| crystal | space group | case | functional | remark | result |
|---|---|---|---|---|---|
| tetragonal TiTa2Mo | P4/mmm | - | WC | doubtful: it includes the strain energy of another functional's geometry | heat of formation -0.1 eV/atom |
| monoclinic In2SnCl4 | C2/m | - | DFT-PBEsol | doubtful | m_e* 0.68 m0 |
| cubic Cs2NaRhF6 | Fm-3m | - | DFT (r2SCAN) | - | strong optical absorption onset E_onset at 10 μm⁻¹ 5.601 eV; reflectance (589 nm) 6.227 %; RI at 589 nm 1.665; imaginary refractive index (589 nm) 0.000; RI at 193 nm 2.169; imaginary refractive index (193 nm) 0.023 |
| cubic antiperovskite Ca3GeO | - | +3% (001) biaxial strain, out-of-plane dimension fixed | DFT (r2SCAN) | - | energy difference ΔE with respect to the unstrained lattice 17.29 meV per atom; avg. in-plane stress (+ = tension) 4.266 GPa |